{"compound": "RuTaZr2", "space_group": "No. 44", "method": "DFT (r2SCAN)", "average Zr Bader charge [e]": 1.06, "average Ta Bader charge [e]": -0.33, "average Ru Bader charge [e]": -1.79}
{"compound": "Ba5Sr5Mg2", "space_group": "C2/m", "method": "DFT (r2SCAN)", "5d-projected local density of states at the Fermi level per eV per barium atom": 1.27, "4d-projected local density of states at the Fermi level per eV per strontium atom": 0.88}
{"compound": "AuCu3-type Pt3Tm", "method": "DFT (r2SCAN)", "minimum thulium–platinum bond distance d_min [Å]": 2.87}
{"compound": "Th3Ge2", "space_group": "No. 127", "method": "DFT (r2SCAN)", "Fermi-level DOS including spin-orbit effects [per eV per atom]": 0.78}
{"compound": "C12H10Co2O11S2", "space_group": "No. 15", "method": "r2SCAN+rVV10", "46 component of the elastic stiffness tensor in Voigt notation [GPa]": 3.0}
{"compound": "Tl2GeI2Cl2", "space_group": "No. 139", "method": "r2SCAN+rVV10 shifted to the HSE06 gap", "static refractive index n(0)": 2.52, "clamped-ion dielectric permittivity ε(∞)": 6.36, "RI at 589 nm": 2.90, "Δn (long-wavelength limit)": 0.105, "birefringence at 589 nm": 0.039, "energy at which direct absorption first reaches 1 per micrometre [eV]": 1.94}
{"compound": "CrAg2F7", "space_group": "No. 15", "method": "r2SCAN+U", "first-order pressure coefficient of the electronic gap [meV/GPa]": -2.4, "calculated ∂Eg/∂(ln V) [eV]": 0.13, "calculated rate of change of the minimum vertical gap with the natural logarithm of volume [eV]": 0.01, "logarithmic volume derivative of the magnetic moment": 0.02, "bulk modulus −V(∂P/∂V) [GPa]": 54.5}
{"compound": "Ni2GdAs2", "space_group": "No. 139", "method": "DFT (r2SCAN)", "CIE L*": 75, "CIE a*": 2, "CIE b*": 8, "colour coordinate C* (CIELAB)": 9}
{"compound": "Al2K2H2O3", "space_group": "No. 12", "method": "DFT (r2SCAN)", "energy above hull (E_hull) [meV/atom]": 0.0, "cohesive energy [eV atom⁻¹]": 4.44, "crystallographic density Dx [g/cm3]": 2.19}
{"compound": "Ga4Ag4La3", "space_group": "No. 71", "method": "DFT (r2SCAN)", "calculated E_gap [eV]": 0.00}
{"compound": "ScCaIO6", "space_group": "No. 163", "method": "r2SCAN shifted to the HSE06 gap", "static refractive index n(0)": 1.83, "clamped-ion dielectric permittivity ε(∞)": 3.34, "RI at 589 nm": 1.86, "Δn (long-wavelength limit)": 0.087, "birefringence at 589 nm": 0.094, "constringence": 43}
{"compound": "Au3Ho", "space_group": "No. 59", "method": "DFT (r2SCAN)", "Fermi-level DOS including spin-orbit effects [per eV per atom]": 0.33}
{"compound": "Pd3CoFe2", "space_group": "No. 65", "method": "DFT (r2SCAN)", "CIE L*": 83, "CIE a*": 0.00, "CIE b*": 2, "colour coordinate C* (CIELAB)": 2}
{"compound": "Zn3CuHf4", "space_group": "No. 123", "method": "DFT (r2SCAN)", "ΔHf [eV atom⁻¹]": -0.19}
{"compound": "Ga2PtPdCa", "space_group": "No. 119", "method": "DFT (r2SCAN)", "light transmittance τv of a 10 nm layer [%]": 36, "hyperbolic spectral bandwidth Δ(ħω) [eV]": 0.00, "average interband contribution to Im(ε) in the 800–2500 nm range": 45}
{"compound": "ScPdIn5", "space_group": "P4/mmm", "method": "DFT (r2SCAN)", "dip position in the reflection spectrum [nm]": 440, "reflectance at the dip [%]": 55}